{"formula": "Cu", "sg": "Fm-3m", "case": "Ti-S pair (Ti on Cu's site and S on Cu's site), 108-site supercell", "xc": "r²SCAN", "remark": "this method missed its lab check on indium's pairs in Cu and Ag", "binding energy E_b in the most energetically favorable arrangement identified (positive values indicate attraction) [eV]": 0.359}